First-principles data

With r2SCAN, we obtain for Zr₈O₃N (space group P2/m, no. 10) a K0 of 166 GPa.
With Boltzmann equation in r2SCAN, we obtain for EuF2 (space group Fm-3m) (remark: without scattering by electrons or spins) a minimum over directions of the lattice thermal conductivity κl at 300 K from r2SCAN Boltzmann transport of 6.17 W/m·K and a lattice thermal conductivity (κxx + κyy + κzz)/3 at 300 K in r2SCAN of 6.17 W/m·K.
Calculations on Ge3N4 (space group P31c) with r2SCAN yield a calculated density of 5.24 g/cm^3, an energy relative to competing phases of -155 meV per atom and an E_coh per atom of 4.56 eV atom⁻¹. As measured, Ge3N4 (P31c) has a density of 5.25 g/cm³ (α).
With phonons alone in r2SCAN, at 300 K, we obtain for BaCuSi (space group P6₃/mmc, no. 194) (spin-orbit: if heavy) an intrinsic (phonon-limited) resistivity ρe-ph at T = 300 K (r²SCAN plus SOC correction, if any) of 28.49 μΩ·cm and a r2SCAN electron mean free path at 300 K, including any spin-orbit correction of 5.4 nm.
Calculations on Ge₂SiS₆ (space group C2/c, no. 15) with r2SCAN+rVV10 yield a lattice thermal conductivity along the a axis at 300 K from the Boltzmann transport equation with r2SCAN of 2.14 W/m·K, a r2SCAN lattice thermal conductivity κL in the b direction at 300 K from the phonon Boltzmann equation of 1.80 W/m·K, a lattice thermal conductivity along [001] at 300 K obtained by solving the BTE with r2SCAN force constants of 1.64 W/m·K, a thermal-conductivity-weighted median phonon mean free path at 300 K from r2SCAN BTE calculations of 17.4 nm, a direction-averaged phonon thermal conductivity of the isotopically pure crystal at 300 K from the Boltzmann transport equation with r2SCAN of 1.90 W/m·K and a proportion of heat-carrying phonon scattering due to four-phonon interactions in an r2SCAN BTE calculation at 300 K of 23.9 %.
Calculations on K₂Mg₆Pb₃ (space group P-62m, no. 189) with Meep, on r2SCAN yield a wire grid polarizer contrast ratio at 365 nm of 25.3 dB and a TM transmittance of the wire-grid polarizer at 365 nm of 68 %.
Calculations on Bi2Ru2O7 (space group Fd-3m) (double counting: fixed, bands: r2scan, kelvin: 600) with r2SCAN+DMFT at 600 K with a fixed double counting yield a change in resistivity ρ on lowering the assumed scattering rate from Γ to Γ/10 of 40 % and a κe(600 K) from paramagnetic DMFT of 8.7 W/m·K.
Calculations on SrZrP2 (space group R-3m) with Boltzmann equation in r2SCAN yield a fraction of the phonon thermal conductivity carried by interband tunneling at 300 K (r2SCAN BTE) of 1.00 % and a mean fractional phonon linewidth at T = 300 K from r²SCAN Boltzmann transport calculations of 0.90 %.
With r2SCAN+U with independent particles and r2SCAN+U's gap, at long wavelengths, we obtain for α-manganese(II) molybdate a Δn(ω→0) in the IPA of 0.037 and a long-wavelength refractive index (IPA) of 2.15. Experiment gives it a refractive index of 2.11 (mean index, strongly birefringent).
With r2SCAN, we obtain for BaIrIn₆ (space group P4/mmm, no. 123) a calculated band-gap energy of 0.00 eV.
With DD-r2SCANH with spin-orbit coupling, we obtain for BiScO3 (space group R3c) a DD-r²SCANH direct–fundamental gap difference Eg,dir − Eg of 0.07 eV.
Calculations on RhBi2 (space group P21/c) with r2SCAN+rVV10 yield a calculated band-gap energy of 0.00 eV. Measurements on RhBi2 (phase not stated) find a band gap of 0 eV (a metal, no gap).
Calculations on K₄Hf₅O₁₂ (space group P-3m1, no. 164) with AMSET (on r2SCAN's bands) yield a μe in the photodiode of 11.4 cm²/(V s) and a μh (photodiode) of 5.1 cm²/(V s).
Calculations on Bi₅CuS₈ (space group C2, no. 5) with r2SCAN+rVV10 yield an average volume per atom of 24.2 A^3/atom.
With r2SCAN, we obtain for CoNiSi (space group Pnma) an average volume per atom of 10.6 A^3/atom.
Calculations on SrHf₃N₄ (space group P6₃/mmc, no. 194) (wavelength: 633, thickness: 10) with PBEsol yield a reflectance difference between polarizations at 633 nm of 14 points, a spectrally averaged (400–700 nm) volume-normalised absorption of a small nanosphere in water of 32.4 μm² per μm³, a spectrally averaged (700–1350 nm) volume-normalised absorption of a small nanosphere in water of 7.4 μm² per μm³ and an avg. imaginary dielectric constant from band-to-band transitions (800–2500 nm) of 15.8.
Calculations on Ga₂SbP (space group I-42d, no. 122) with HSE06 yield a calculated direct gap Eg^dir of 1.71 eV.
With Boltzmann equation in r2SCAN+rVV10, we obtain for TlPm3Te2 (space group C2/c) (remark: without scattering by electrons; metallic, and in good metals electrons carry most of the heat; the lattice part leaves out scattering by electrons, so may be too high) a r2SCAN Boltzmann-transport lattice thermal conductivity anisotropy (highest/lowest direction) at 300 K of 1.34, a minimum over directions of the lattice thermal conductivity κl at 300 K from r2SCAN Boltzmann transport of 10.57 W/m·K and an isotropically averaged lattice contribution to the thermal conductivity at 300 K (vdW-corrected r2SCAN) of 12.2 W/m·K.
With HSE06 with independent particles, we obtain for SrPbGeO₄ (space group P2₁2₁2₁, no. 19) (wavelength: 589) an optical absorption coefficient at 589 nm (HSE06 bands) of 0 per μm, an electronic dielectric constant ε∞ (HSE06, IPA) of 3.68 and an Abbe number from the HSE06 band structure of 28.0.
With r2SCAN, we obtain for the (110) surface plane of B2 DyCd a surface energy γ of 1.08 J m-2.
With r2SCAN, we obtain for SrRhCd₂ (space group Cmcm, no. 63) an enthalpy of formation of -0.36 eV atom⁻¹.
Calculations on Ag₂In₂TeS₃ (space group C2, no. 5) with r2SCAN yield a largest principal value of the r2SCAN BTE lattice thermal conductivity tensor at 300 K of 0.93 W/m·K.
With r2SCAN, with HSE06's ε∞, we obtain for Sr₂FeAl₃O₈ (space group P2₁, no. 4) a piezoelectric voltage coefficient g33 along the direction of its maximum of 118.5 mV m/N, a max. k_t² of 9.9 %, a max. thickness-shear k² of 5.0 % and a largest ratio of the squared effective piezoelectric coefficient e31,f to the absolute permittivity of 2.6 GPa.
Calculations on Cs₂Ce₂Se₅ (space group Cmce, no. 64) with r2SCAN+rVV10 yield an average volume per atom of 31.2 A^3/atom.